Computed values

At the HISS level, the (001) surface of AgInSn3 [C2/m] (5.8 Å film) (remark: doubtful) shows a N(E) within ~0.2 eV of E_F of 0.284 states/eV per atom.
At the HSE12s level, Hf4C2AsTe(11-20) surface [P-6m2] (d_slab = 8.6 Å) shows a N(E) within ~0.2 eV of E_F of 0.390 states/eV per atom.
According to r2SCAN meta-GGA, MnCuGa(11-20) surface [P-6m2] (d_slab = 4.1 Å) has a N(E) within ~0.2 eV of E_F of 0.605 states/eV per atom, a spin polarization near E_F of -54.63 % and a maximum local spin moment of 3.852 Bohr magnetons.
At the HSE06 hybrid DFT level, TiRh8(110) surface [I4/mmm] (d_slab = 22.8 Å) shows a N(E) within ~0.2 eV of E_F of 0.769 states/eV per atom.